First-principles data

hexagonal rubidium hexafluoromanganate(IV) / r2SCAN+U / calculated least direct gap: 4.13 eV / calculated band gap with spin-orbit coupling: 4.13 eV
ZrV2Se4 (Cm) / r2SCAN+rVV10 / volume: 20.8 Å³ per atom
CaPb3Se4 (Cmmm) / r2SCAN+rVV10 / volume: 28.3 Å³ per atom
BiO(NO3) (bismuthyl nitrate) (Aem2) / DD-r2SCANH with spin-orbit coupling / excess of the least direct gap over the band gap by DD-r2SCANH: 0.34 eV
Cu2Ga2Te3S (C2) / the study of doping limits (r2SCAN+rVV10, against HSE06's band edges) / n-type doping limit below the conduction-band bottom: 0.721 eV / p-type doping limit above the valence-band top: -0.32 eV
Y6CN2 (C2/m), (20-1) surface / r2SCAN+rVV10 / work function: 3.74 eV
Ca2Sb2S5 (P21/c), neutral antimony vacancy defect (Vac_Sb) / r2SCAN+rVV10 / change of the net moment by a vacancy: 1 μB
Rb2Pb2O3 (I213), (301) surface / r2SCAN+rVV10 (remark: may be polar) / surface energy: 0.60 J/m²
Bi8SnGe7Se20 (P3m1) / LDA / formation energy: -0.31 eV per atom
GaSb2Te2Cl4 (P-1) / r2SCAN+rVV10 / bulk modulus: 15 GPa
MgSb2Te4 (R-3m) / HSE06 / complexity factor of the holes in HSE06: 0.8 / hole mass in HSE06, in the lightest direction: 0.33 mₑ / hole mass in HSE06, in the heaviest direction: 0.39 mₑ / least vertical distance from the holes' band to the next, near its edge, in HSE06: 0.80 eV / assured complexity factor of the holes in HSE06: 0.8 / assured density-of-states mass of the holes in HSE06: 0.29 mₑ
Ta5Mo4Co (P4/mmm) / PBEsol / formation energy: -0.17 eV per atom
Fe11Rh5 (P4/mmm) / r2SCAN / largest atomic moment: 3.22 μB / magnetisation: 2.14 T / size of the spin polarisation at Fermi level: 49 % / lead of parallel spins over the best other order: 138 meV per magnetic atom
La2Cu2Ga (Cmmm), (111) slab / r2SCAN / surface energy: 0.91 J/m²
MgZn4Te5 (P3m1), thallium-for-magnesium substitution (Tl_Mg) / r2SCAN+rVV10, against HSE06's band edges / defect's donor level, below the conduction-band bottom: 1.15 eV / defect's acceptor level, above the valence-band top: 1.14 eV / defect's deepest level, from the nearer band edge: 1.14 eV
Ti7Te (Fm-3m) / r2SCAN / shear modulus: 40 GPa / Young's modulus: 108 GPa